{"formula": "cupric molybdate", "sg": "Cmcm", "xc": "r2SCAN", "electron effective mass [m0]": 24.00}